Within r²SCAN, Mg2GeSi2O8 in C2/m, No. 12 is found to have a theoretical smallest direct gap of 4.103 eV.
Within r²SCAN, a (010)-oriented surface of Cu5Ag in Cmmm, No. 65 (5.5 Å thin film) is found to have a surface energy of 1.8 J/m2.
Within HSE06, a (110)-oriented surface of Zn2La3 in I4/mmm, No. 139 (7.9 Å thin film) is found to have a theoretical band gap of 0.0 eV.
Within r2SCAN+D3(BJ)-ATM+SOC, a (110)-oriented surface of MoW4Nb3 in P4mm, No. 99 (6.7 Å thin film) is found to have a density of states within about 0.2 eV of the Fermi level of 0.996 states/eV per atom.
SrPbBaBN3 in I4/mmm was studied in r²SCAN, where its theoretical band gap equals 0.4 eV.
Within PBEsol, a (001)-oriented surface of In2AuPd8 in Immm, No. 71 (12.0 Å thin film) is found to have a work function of 4.8 eV.
ordered Mg0.8Zn0.2Rh in P4/mmm, No. 123 was studied in PET-OMAD-S (machine-learned potential), where its shear modulus (Hill average) equals 66.39 GPa, its Young's modulus (Hill average) equals 170.4 GPa, its elastic constant C11 equals 192.3 GPa, its elastic constant C12 equals 101.7 GPa, its elastic constant C13 equals 100.6 GPa and its elastic constant C33 equals 188.0 GPa.
Within r²SCAN, the neutral V_B defect in Al2GaBAs4 in Pmm2, No. 25 (64 atoms per supercell, pure elements as reference) is found to have a defect formation energy of 1.8 eV.
Within PBEsol, the Ta_Hf defect in CuZr2Hf in P4/mmm, No. 123 (sublattice concentration 1/8) is found to have a density of states within about 0.4 eV of the Fermi level of 0.891 states/eV per atom.
Within HSE06+D3(BJ), a two-dimensional crystal of SbSeCl in P3m1, No. 156 (1-layer) (remark: doubtful) is found to have an electron affinity of 4.3 eV.
Ta3Sr4LiO12 in Im-3m, No. 229 was studied in MACE-MPA-0 (machine-learned potential), where its shear modulus (Hill average) equals 76.99 GPa, its Young's modulus (Hill average) equals 192.2 GPa, its elastic constant C11 equals 237.8 GPa, its elastic constant C12 equals 71.77 GPa, its elastic constant C44 equals 73.23 GPa and its Poisson's ratio (Hill average) equals 0.248.
A (11-20) film of AgInSe2 (about 9 Å thick (on the ordered crystal's own axes), with S for the outermost Se) was studied in HISS, where its electron affinity equals 4.6 eV.